Simulation summary

| Crystal | Symmetry | System | Functional | DOS near E_F (about ±0.4 eV) [states/eV per atom] |
|---|---|---|---|---|
| InIr4Ca2Ge3 | C222, No. 21 | Cu substitutional on Ge (5-fold site), substituted fraction x = 1/9 | r²SCAN | 0.389 |
| MnS2 | Pm, No. 6 | neutral vacant S site (site 2 of 4), calculated in a cell of 24 atoms | r2SCAN+rVV10 | 0.183 |
| Au2AgPd7Sn2 | Cm | - | GGA-PBEsol | 0.451 |
| VRu8 | I4/mmm | - | HSE | 0.884 |